First-principles data

Formula & Space group & Case & Theory & Remark & Magnetic ions' share of the states at the poorer edge of the gap by DMFT, taken as 0 if there is no gap or a wide band sets it [%] \\
\hline
TmScCr$_4$Si$_4$ & P4/mmm & double counting: fixed, bands: pbesol, kelvin: 600 & PBEsol+DMFT at 600 K with a fixed double counting & 4f levels left out & 0.00 \\
Fe$_2$CoNi$_3$B$_3$ & Fmmm & double counting: fixed, bands: r2scan, kelvin: 600 & r²SCAN+DMFT at 600 K with a fixed double counting & - & 0.00 \\
YFe$_2$GaC & Cmcm & double counting: fixed, bands: pbesol, kelvin: 600 & PBEsol+DMFT at 600 K with a fixed double counting & - & 0.00 \\
ZnCrO$_3$ & P$\bar{1}$ & u: 7.5, double counting: following, kelvin: 600 & PBEsol+DMFT at 600 K with U = 7.5 eV & - & 0.00 \\
La3V4O12 & I4/mmm & double counting: following, bands: pbesol, kelvin: 600 & PBEsol+DMFT at 600 K & - & 0.00 \\
Mo2MnRu3Al2 & Pn-3m & double counting: fixed, bands: pbesol, kelvin: 600 & PBEsol+DMFT at 600 K with a fixed double counting & - & 0.00 \\
Mg3CoNiAl & F-43m & double counting: fixed, bands: r2scan, kelvin: 600 & r²SCAN+DMFT at 600 K with a fixed double counting & - & 0.00 \\
V2CoRuGeAs & P21/m & double counting: fixed, bands: pbesol, kelvin: 600 & PBEsol+DMFT at 600 K with a fixed double counting & - & 0.00 \\
Nb2Fe & P-3m1 & double counting: fixed, bands: pbesol, kelvin: 600 & PBEsol+DMFT at 600 K with a fixed double counting & - & 0.00 \\
CaY3Co4C4 & P-42m & double counting: fixed, bands: r2scan, kelvin: 600 & r²SCAN+DMFT at 600 K with a fixed double counting & - & 0.00 \\
SrCaFe$_2$As$_3$P & Pm & double counting: fixed, bands: pbesol, kelvin: 600 & PBEsol+DMFT at 600 K with a fixed double counting & - & 0.00 \\
Ti$_3$SiN$_2$ & P6$_3$/mmc & - & r²SCAN+DMFT at 600 K with a fixed double counting & - & 0.00 \\